First-principles data

crystal	method	remark	formation energy relative to Al(s), CH₄(g), NH₃(g) and H₂(g) [eV]
AlH(N(CH₃)₃) adsorbed on the Mo (110) facet	rev-vdW-DF2	this method missed its lab check	0.15